First-principles data

P63/mmc PtSn(10-11) on P-4m2 InGaSb2(001) [zincblende (100)] by r²SCAN+rVV10 (remark: this method failed a lab check: work of separation) → work of separation per unit area 1.87 J m-2
a-CaHfO3–GaN interface by dielectric-dependent PBE0 (remark: a learned potential made the glass) → calculated dielectric film band gap (E_g) 5.95 eV
cubic Na2Se(110) with an ε-GaSe(0001) overlayer, lattice match 2 by r²SCAN+rVV10 → work of separation per unit area 0.230 J m-2, shortest nearest-neighbor distance across the interface 3.19 Å, interface dipole barrier 0.160 eV
orthorhombic Hf3AlN(001) deposited on anosovite-type Ta3N5(001) by r²SCAN+rVV10 with HSE06 band edges (remark: this method failed a lab check: a barrier's change between two metals on one substrate) → n-type SBH -0.0399 eV, p-type SBH 2.28 eV
2D heterostructure BN/GaS by r²SCAN+rVV10 → binding energy between the layers 15.2 meV/Å², interface spacing 3.41 Å, interfacial dipole step ΔV -0.127 eV
GaP0.1875As0.8125/GaP0.625As0.375, coherently strained to (001)-oriented GaAs by HSE06+SOC → conduction-band edge of GaP0.625As0.375 above that of GaP0.1875As0.8125 0.114 eV, valence-band edge of GaP0.1875As0.8125 above that of GaP0.625As0.375 0.109 eV, calculated band gap of GaP0.1875As0.8125 1.46 eV, calculated band gap of GaP0.625As0.375 1.68 eV
hexagonal Si3N4(10-10) deposited on rhombohedral AlF3(11-20) by r²SCAN+rVV10 with HSE06 band edges → valence-band edge of Si3N4 above that of AlF3 4.46 eV, conduction-band edge of Si3N4 above that of AlF3 -0.492 eV
tetragonal BaCu2O2(100) deposited on cubic CoCr2O4(111), lattice match 2 by r²SCAN+rVV10 with HSE06 band edges → valence-band edge of BaCu2O2 above that of CoCr2O4 1.18 eV, conduction-band edge of BaCu2O2 above that of CoCr2O4 -0.0919 eV
CuAu-I-type MnPt(110) deposited on monoclinic Zn3Mo2O9(001) by r²SCAN+rVV10 with HSE06 band edges (remark: this method failed a lab check: a barrier's change between two metals on one substrate) → n-type SBH 1.28 eV, p-type SBH 3.12 eV
P63/mcm Ti5Si3(0001) on P-3m1 Ge2Sb2Te5(0001) by r²SCAN+rVV10 → shortest nearest-neighbor distance across the interface 2.76 Å, interface dipole barrier -1.50 eV
cubic InP(100) deposited on rhombohedral GeTe(11-20) by r²SCAN+rVV10 with HSE06 band edges → valence-band edge of InP above that of GeTe -0.797 eV, conduction-band edge of InP above that of GeTe -0.121 eV
cubic CaSe(100) with a body-centered cubic W(100) overlayer by r²SCAN+rVV10 → shortest nearest-neighbor distance across the interface 2.67 Å, interface dipole barrier 1.89 eV
hexagonal WSe2(0001) with a 1T-PtTe2(0001) overlayer by r²SCAN+rVV10 → shortest nearest-neighbor distance across the interface 3.63 Å, interface dipole barrier 0.0165 eV
hexagonal MoC(10-10) deposited on cubic MgSe2(100) by r²SCAN+rVV10 with HSE06 band edges (remark: this method failed a lab check: a barrier's change between two metals on one substrate) → n-type SBH 1.46 eV, p-type SBH 1.20 eV
orthorhombic GaLa3O6 (#36) by r²SCAN → r2SCAN high-frequency relative permittivity 4.02
interface between Sc3Zr and a-SiO2 by r²SCAN with HSE06 band edges (remark: a learned potential made the glass; doubtful) → p-type SBH 5.79 eV
hexagonal MoS2(0001) with an orthorhombic YCuS2(100) overlayer by r²SCAN+rVV10 → work of separation per unit area 0.216 J m-2, shortest nearest-neighbor distance across the interface 3.09 Å, interface dipole barrier -0.0613 eV
Ca6TiO8 (Fm-3m) by r²SCAN → in-plane strain for the best match to the Ge(001) substrate without symmetry breaking 14.8 %, ε_misfit for the best simple lattice match to Ge(001) without symmetry breaking 14.8 %, strain ε at the optimal simple lattice match with Ge(001) 14.8 %
2D heterostructure HfSe2/PtSSe by r²SCAN+rVV10 with HSE06 band edges (remark: this method failed a lab check: barrier for holes) → valence-band edge of PtSSe above that of HfSe2 -0.152 eV
trigonal SiO2(10-10) with a body-centered cubic Mo(110) overlayer by r²SCAN+rVV10 → shortest nearest-neighbor distance across the interface 2.10 Å
face-centered cubic Al(111) with a hexagonal Zr(0001) overlayer by r²SCAN+rVV10 → work of separation per unit area 3.22 J m-2, shortest nearest-neighbor distance across the interface 2.71 Å, contact potential difference 0.264 eV
cubic In2O3(100) deposited on SiO2(001) [P41212], lattice match 2 by r²SCAN+rVV10 with HSE06 band edges → valence-band edge of In2O3 above that of SiO2 0.0431 eV, conduction-band edge of In2O3 above that of SiO2 -4.91 eV
cubic CdS(111)A with a hexagonal Hf(0001) overlayer by r²SCAN+rVV10 → shortest nearest-neighbor distance across the interface 2.55 Å, interface dipole barrier 1.21 eV
interface between CuTa and a-HfO2 by r²SCAN (remark: a learned potential made the glass) → vacuum WF of the gate electrode with the dielectric removed 4.05 eV, work of separation with slabs frozen at the interface geometry 2.11 J m-2
Pm-3m MgAu(110) on P63/mmc Mg(10-10) by r²SCAN+rVV10 → work of separation per unit area 1.63 J m-2, shortest nearest-neighbor distance across the interface 2.64 Å, contact potential difference 0.490 eV
α-Li3N(11-20) with an orthorhombic CoGe2(110) overlayer, lattice match 2 by r²SCAN+rVV10 → shortest nearest-neighbor distance across the interface 1.81 Å, interface dipole barrier 3.04 eV
tetragonal SnO2(101) with a tetragonal MnF2(101) overlayer, lattice match 3 by r²SCAN+rVV10 → work of separation per unit area 2.35 J m-2, shortest nearest-neighbor distance across the interface 2.06 Å, interface dipole barrier -0.628 eV
monoclinic HfO2(11-1) deposited on anti-K2NiF4-type Ca4Bi2O(001) by r²SCAN+rVV10 with HSE06 band edges → valence-band edge of HfO2 above that of Ca4Bi2O -4.87 eV, conduction-band edge of HfO2 above that of Ca4Bi2O -0.132 eV
Ni3Mo on amorphous ZrO2 by r²SCAN (remark: a learned potential made the glass) → vacuum WF of the gate electrode with the dielectric removed 4.46 eV, work of separation with slabs frozen at the interface geometry 2.07 J m-2
monoclinic Hf2N3Ti2 (#12) by r²SCAN+rVV10 → work of adhesion to Cu(111) (r2SCAN+rVV10) 2.46 J m-2, Cu(111) interface energy σ_int from r2SCAN+rVV10 1.38 J m-2, wetting ratio W_ad/2γ with Cu(111) (r²SCAN+rVV10) 0.66
rhombohedral RbDyO2(10-14) with a monoclinic Cu2SiSe3(010) overlayer by r²SCAN+rVV10 → work of separation per unit area 0.887 J m-2, shortest nearest-neighbor distance across the interface 1.62 Å, interface dipole barrier 2.62 eV
tetragonal CuInSe2(110) with an orthorhombic SrHfO3(001) overlayer by r²SCAN+rVV10 → work of separation per unit area 1.10 J m-2, shortest nearest-neighbor distance across the interface 1.96 Å, interface dipole barrier -1.08 eV